formula, space group, case, method, remark, result
hexagonal MoP (molybdenum phosphide), "P-6m2, #187", "free-standing (0001) slab, 1.11 nm thick,, 7 atomic layers, both faces P-terminated", PBEsol on rescaled r2SCAN geometries, not checked against measurements, energy per atom relative to the bulk crystal at 0 K (excess atoms referenced to black phosphorus) 0.224 eV atom⁻¹; 0 K surface excess energy per nominal area with a black phosphorus reservoir for off-stoichiometric atoms 1.40 J/m2
cubic AlIr, "Pm-3m, #221", "freestanding 1.53-nm-diameter nanowire oriented along the [110] direction, 58 atoms per repeat, as Al29Ir29", PBEsol on rescaled r2SCAN geometries, not checked against measurements, "excess energy with respect to bulk at 0 K 0.613 eV atom⁻¹; energy relative to bulk, normalised to the nominal surface area (T = 0 K) 2.81 J/m2"
CoSi, P213, "free-standing 0.55 nm diameter [110] nanowire, 14 atoms per repeat, as Co7Si7", PBEsol on rescaled r2SCAN geometries, not checked against measurements; partly reconstructed from the ideal cut, "excess energy with respect to bulk at 0 K 1.387 eV atom⁻¹; energy relative to bulk, normalised to the nominal surface area (T = 0 K) 2.90 J/m2"
cubic Ir (iridium), "Fm-3m, #225", "freestanding 0.81-nm-diameter nanowire oriented along the [111] direction, 24 atoms per repeat", RPBE on rescaled r2SCAN geometries, not checked against measurements, "excess energy with respect to bulk at 0 K 1.220 eV atom⁻¹; energy relative to bulk, normalised to the nominal surface area (T = 0 K) 2.72 J/m2"
tetragonal CuAl2 (copper dialuminide), "I4/mcm, #140", "freestanding 0.95-nm-diameter nanowire oriented along the [110] direction, 42 atoms per repeat, as Al28Cu14", RPBE on rescaled r2SCAN geometries, not checked against measurements, "excess energy with respect to bulk at 0 K 0.430 eV atom⁻¹; energy relative to bulk, normalised to the nominal surface area (T = 0 K) 1.10 J/m2"
cubic Mo3Si (trimolybdenum silicide), "Pm-3n, #223", "free-standing (100) slab, 0.43 nm thick,, 3 atomic layers, both faces Mo/Si-terminated", r2SCAN, "not checked against measurements; magnetic here, unlike the bulk, perhaps spuriously", "per-atom excess energy E_exc vs. bulk (0 K, extra atoms vs. diamond Si) 1.131 eV atom⁻¹; nominal-area surface energy γ (0 K, excess atoms at the chemical potential of bulk Si in the diamond structure) 2.65 J/m2"
cubic RuAl (ruthenium aluminide), "Pm-3m, #221", "freestanding 1.52-nm-diameter nanowire oriented along the [110] direction, 58 atoms per repeat, as Al29Ru29", r2SCAN, "not checked against measurements; magnetic here, unlike the bulk, perhaps spuriously", "excess energy with respect to bulk at 0 K 0.599 eV atom⁻¹; energy relative to bulk, normalised to the nominal surface area (T = 0 K) 2.75 J/m2"
hexagonal Ru (ruthenium), "P63/mmc, #194", "free-standing (10-10) slab, 0.23 nm thick,, 2 atomic layers, both faces Ru-terminated and cut 0.78 Å above the next layer", PBEsol on rescaled r2SCAN geometries, not checked against measurements; the relaxation wasn't fully converged, "excess energy with respect to bulk at 0 K 2.399 eV atom⁻¹; energy relative to bulk, normalised to the nominal surface area (T = 0 K) 3.37 J/m2"